With PBEsol0, we obtain for LuAlCl6 (C2) a calculated Eg^dir of 6.901 eV.